DFT results

Crystal; System; Method; Remark; Result
amorphous Al0.5Y0.5O1.09N0.27 on 4H-SiC; -; r2SCAN with hybrid band edges; a learned potential made the glass; valence band discontinuity (barrier for holes from 4H-SiC into Al0.5Y0.5O1.09N0.27) 1.253 eV
Sm on ZnTe(110); -; DFT (r2SCAN); -; areal energy density of the interface -1.90 J/m²
interface of In0.1875Al0.8125Sb with AlAs0.1875Sb0.8125, pseudomorphic on InAs(001); -; HSE06 + SOC; -; "CBM of AlAs0.1875Sb0.8125 relative to In0.1875Al0.8125Sb -0.064 eV; VBM of In0.1875Al0.8125Sb relative to AlAs0.1875Sb0.8125 0.265 eV; calculated bandgap of In0.1875Al0.8125Sb 1.271 eV; calculated bandgap of AlAs0.1875Sb0.8125 1.472 eV"
In2Se3-tet/ZnPS3 vdW heterojunction; -; r2SCAN+rVV10 with HSE06 band edges; this method failed a lab check: barrier for holes; VBM of ZnPS3 relative to In2Se3-tet -1.274 eV
NiSi2(110) contact to Si(110) with antimony substituted for silicon at the interface; 1.59×10¹⁴ per cm²; hybrid DFT (HSE06); "a nearly equal site gives another shift; an idealized interface; the same calculation in r2SCAN failed its lab check"; "ΔE_seg (bulk Si → interface) -0.65 eV; ΔE_seg (NiSi2 bulk → interface) -1.21 eV; partitioning energy (bulk NiSi2 minus bulk Si) 0.56 eV; change in n-type Schottky barrier height (doped − undoped) -0.14 eV"
interface of Ba0.5Pb0.5Zr0.25Ti0.75O3 with LaScO3, pseudomorphic on LaScO3(001); -; a dielectric-dependent hybrid + SOC; this method failed a lab check: barrier for electrons; CBM of LaScO3 relative to Ba0.5Pb0.5Zr0.25Ti0.75O3 2.684 eV
Bi(0001) on NiSi(111) (MnP structure); -; r2SCAN+rVV10; -; "work of separation 0.98 J/m²; Young–Dupré contact angle 0 °; interfacial separation 2.10 Å"
Be_Ga or Be_In substitutional defect at the TiN(001)/In0.5Ga0.5As(001) interface; 1.44×10¹⁴ per cm²; hybrid DFT (HSE06); "an idealized interface; the same calculation in r2SCAN failed its lab check on Si and Ge"; "energy change on moving the impurity from the main interface site to the Ga site in the bulk of In0.5Ga0.5As 0.47 eV; relative energy for Ga-site substitution in the fourth In0.5Ga0.5As atomic layer (main interface site = 0) 0.05 eV; relative energy for In-site substitution in the fourth In0.5Ga0.5As atomic layer (main interface site = 0) 0.00 eV"
MgB2/3C-SiC(110) stack; -; r2SCAN with HSE06 band edges; this method failed its lab check; "Schottky barrier to the conduction band 0.37 eV; Schottky barrier to the valence band 1.85 eV"
interface of KNb0.25Sb0.75O3 with NaTaO3, pseudomorphic on NaTaO3(001); -; a dielectric-dependent hybrid + SOC; -; "VBM of KNb0.25Sb0.75O3 relative to NaTaO3 -0.281 eV; calculated bandgap of KNb0.25Sb0.75O3 3.793 eV; calculated bandgap of NaTaO3 4.481 eV"
InSe(0001) [P63/mmc] with a trigonal Ta2C(0001) overlayer; -; r2SCAN+rVV10; this method failed a lab check: work of separation; work of separation 1.91 J/m²
orthorhombic BaPdS2(110)/tetragonal CuGaSe2(101); -; r2SCAN+rVV10 with HSE06 band edges; -; "VBM of BaPdS2 relative to CuGaSe2 0.15 eV; CBM of BaPdS2 relative to CuGaSe2 -0.01 eV"